CuNiTi$_4$ (space group P4/mmm) | MACE-MPA-0 (machine-learned potential) | Voigt–Reuss–Hill shear modulus: 53.36 GPa | aggregate Young's modulus Y (VRH): 142.8 GPa | elastic constant C$_{11}$: 208.7 GPa | elastic constant C$_{12}$: 95.73 GPa | elastic constant C$_{13}$: 132.1 GPa | elastic constant C$_{33}$: 187.9 GPa
Al$_2$Bi$_3$Ga (space group P3m1) | r²SCAN | Voigt–Reuss–Hill shear modulus: 24.87 GPa | aggregate Young's modulus Y (VRH): 62.80 GPa | elastic constant C$_{11}$: 81.39 GPa | elastic constant C$_{12}$: 27.22 GPa | elastic constant C$_{13}$: 23.11 GPa | elastic constant C$_{33}$: 86.88 GPa
Ag$_4$La$_3$Pd$_4$ (space group Immm), lattice parameters set to La$_3$Pd$_4$Zn$_4$ values | optB88-vdW | average DOS within approximately ±0.4 eV of the Fermi level: 0.471 states/eV per atom
CsLiTlBi (space group R3m) | GGA-PBEsol | directionally averaged hole effective mass (harmonic mean): 0.344 m_e
O$_6$SeY$_2$ (space group I$\bar{4}$2m), biaxially strained by -3% in the (110) plane | r²SCAN | volume per atom: 13.0 Å3/atom
CFe$_6$N$_2$ (space group P$\bar{3}$1m), at 20 gigapascals | PBEsol+DMFT | maximum dynamically screened moment of a d shell in the paramagnetic state: 0.664 μ_B | largest unscreened (instantaneous) d-shell local moment: 1.896 μ_B | quasiparticle mass enhancement 1/Z: 1.929
MnNiSi$_4$ (space group P4/mmm) | r²SCAN | volume per atom: 12.8 Å3/atom
Mg$_2$N$_3$P (space group Cmc2$_1$), +2.4% biaxial strain in (100), no Poisson relaxation | vdW-DF-C09 | computed lowest direct bandgap: 4.287 eV
Sr2Ca2SiGe (space group Imma), -3% biaxial strain in the (001) plane | r²SCAN | average electron effective mass: 0.47 m_e
ordered CuSbSe$_{0.75}$S$_{0.25}$Te (space group Pm) | r2SCANh | computed E$_{gap}$: 0.96 eV
KO$_3$Ru (space group P2$_1$/c), +1% biaxial strain in (001), no Poisson relaxation | HSE (remark: doubtful: two programs disagree under PBEsol) | computed E$_{gap}$: 2.34 eV
La5N4As (space group Immm) | SevenNet-0 (machine-learned potential) | volume per atom: 21.0 Å3/atom
Ag$_3$ClI$_2$ (space group Imm2) | GGA-PBEsol | computed lowest direct bandgap: 1.065 eV
FePSe (space group Immm) | MS0 (remark: doubtful: it includes the strain energy of another functional's geometry) | E$_{form}$: 0.12 eV atom⁻¹
A15 V3Au (space group Pm-3n) | GGA-PBEsol | average DOS within approximately ±0.2 eV of the Fermi level: 1.761 states/eV per atom
AlNi$_5$Re (space group P4/mmm), lattice parameters set to MnNi$_5$Al values | GGA-PBEsol | computed E$_{gap}$: 0.00 eV